formula, symmetry, theory, result
Fe3Co, Immm, r²SCAN, Co magnetic moment 1.93 Bohr magnetons
Bi₂GaAu₃, "Imm2, orthorhombic", r²SCAN, elastic modulus c44 10.7 GPa; elastic modulus c55 34.2 GPa; elastic modulus c66 16.2 GPa
WCaBa₂N₄, "Pbca, orthorhombic", HSE06, calculated smallest direct gap 3.49 eV; calculated SOC-corrected band gap 3.46 eV; calculated SOC-corrected minimum direct gap 3.48 eV
Sn₅Ca, "Immm, orthorhombic", r²SCAN, average QTAIM atomic volume of Ca 15.7 Å3; average QTAIM atomic volume of Sn 30.6 Å3
KCd4SbP2, R-3m, r2SCAN+rVV10, average partial charge on potassium by Bader partitioning 0.78 e; average partial charge on cadmium by Bader partitioning 0.50 e; average partial charge on antimony by Bader partitioning -0.75 e; average partial charge on phosphorus by Bader partitioning -1.02 e
Zn₃Rb₄CsF₁₂, "Im3̄m, cubic", r²SCAN, magnetic moment per atom 0.1 μB per atom
Ca₇SeBr₁₂, "R3̄, rhombohedral", r2SCAN+rVV10, convex hull distance ΔE_hull 20 meV atom⁻¹; E_coh per atom 4.08 eV per atom; volumetric mass density 3.37 g/cc
C₁₁H₁₆Cl₂N₂OPdS, "P1̄, triclinic", r2SCAN+rVV10, mean atomic volume 10 A^3/atom